Task: estimate the LDA result for a $\mathrm{W_{Ta}}$ center in IrSiTa (Pnma, No. 62) (1 in 8).
Answer: density of states within about 0.4 eV of the Fermi energy 0.370 states/eV per atom

Task: estimate the PBEsol result for Ni substituting for Cr in Cr2InTe4 (I41/amd) (1 in 8) (remark: doubtful).
Answer: density of states within about 0.4 eV of the Fermi energy 0.353 states/eV per atom, spin polarization around the Fermi energy 21.48 %, net magnetic moment of the simulation cell (spin only) 20.77 μB and maximum local spin moment 3.178 μB

Q: What does r2SCAN0 give for Ba$_{2}$P$_{2}$Sn (P2$_{1}$/c, No. 14)?
A: The computed band gap is 1.42 eV.

Task: estimate the r2SCAN result for Cd$_{4}$Mg$_{2}$SeTe$_{5}$ (Pmm2, No. 25).
Answer: a-axis length 4.575 Å, b-axis length 4.576 Å and c-axis lattice parameter 19.27 Å

Q: What does r2SCAN give for the (110) face of Ba$_{2}$CaO$_{6}$Se (Fm$\bar{3}$m, No. 225) (11.5 Å film)?
A: The ionisation energy is 5.20 eV.

Q: What does PET-OMat-S (machine-learned potential) give for a neutral Fe vacancy in MnFe2Ni (I4/mmm) (36-atom cell, from the pure elements)?
A: The E$_{form}$ is 1.86 eV.

Task: estimate the HSE06 result for the (001) face of Ga$_{2}$GePd$_{8}$ (Immm, No. 71) (11.4 Å film).
Answer: WF 4.73 eV

Task: estimate the PBEsol result for Bi$_{2}$Cs$_{3}$Rb$_{3}$ (P3m1, No. 156) (remark: without LO-TO splitting).
Answer: top zone-centre optical mode 80 cm⁻¹

Task: estimate the MACE-MPA-0 (machine-learned potential) result for Y3Cu2Zn4 (C2/m).
Answer: average volume per atom 19.9 Å^3/atom

Task: estimate the TM result for YbHgSn (P63mc) (remark: doubtful).
Answer: density of states within about 0.2 eV of the Fermi energy 0.161 states/eV per atom

Q: What does MS0 give for a sheet of BiSbSeTe$_{2}$ (R$\bar{3}$m, No. 166) (2 layers)?
A: The m$_{e}$* is 0.09 m₀.

Task: estimate the HSE06 result for Ag$_{3}$LiSc$_{4}$Se$_{8}$ (I$\bar{4}$, No. 82).
Answer: formation energy from the elements -1.39 eV per atom